DFT results

rSCAN run on scandium oxide [R-3c, No. 167] (remark: doubtful: it includes the strain energy of another functional's geometry) finished: energy of formation = -3.87 eV per atom [lab value: Sc2O3 (Ia-3): formation enthalpy -1906.7 kJ/mol (298 K)]
PBE+D3(BJ) run on HfTaSSe3 [P3m1, No. 156] finished: energy of formation = -1.11 eV per atom
GGA-PBE run on intermetallic NiCu4Al7 [Pmmm, No. 47] finished: energy of formation = -0.15 eV per atom
GGA-PBEsol run on Cd2OSe [R-3m] finished: energy of formation = -0.63 eV per atom